Within DD-PBE0+SOC, CaBO3 (space group No. 1) is found to have a calculated electronic band gap of 7.83 eV.
Within HSE06, Zn3HgSe3Te (space group No. 25) is found to have a calculated electronic band gap of 1.28 eV.
Within HSE06, BiYGd (space group No. 139) is found to have a calculated electronic band gap of 0.00 eV.
SnTl2MgS4 (space group No. 121) was studied in HSE06, where its calculated electronic band gap equals 1.49 eV.
Within Hartree-Fock, CsSbTe2 (space group No. 160) is found to have a calculated electronic band gap of 5.61 eV.
GeSb2S4 (space group No. 166) (under biaxial strain of -1% in the (0001) plane) was studied in HSE06, where its calculated electronic band gap equals 0.77 eV.
ZnHg3MgTe5 (space group No. 160) (uniaxial [11-20] strain of +1.2%) was studied in HISS, where its calculated electronic band gap equals 0.82 eV.
AuCsSe2O8 (space group No. 2) was studied in WC, where its calculated electronic band gap equals 1.97 eV.
Within TASK, Zn4SrBaO6 (space group No. 12) is found to have a calculated electronic band gap of 2.82 eV.
TlCs2Cl3 (space group No. 71) (under biaxial strain of +0.75% in the (001) plane) was studied in SCAN0, where its calculated electronic band gap equals 5.94 eV.
Al6As5Sb (space group No. 115) (under 3 GPa) was studied in LDA, where its calculated electronic band gap equals 0.94 eV.
In3CuCo (space group No. 156) was studied in r2SCAN, where its calculated electronic band gap equals 0.00 eV.
BiLuO3 (space group No. 148) (under 4 GPa) was studied in PBE0, where its calculated electronic band gap equals 4.30 eV.
Within sX-LDA, ordered HgS0.25Te0.75 (space group No. 8) is found to have a calculated electronic band gap of 0.00 eV.
LuY4 (space group I4/m) (on the lattice of LaY4) was studied in rev-vdW-DF2, where its calculated electronic band gap equals 0.00 eV.
ordered Sn0.875Ge0.125 (space group No. 121) was studied in PBEsol, where its calculated electronic band gap equals 0.00 eV.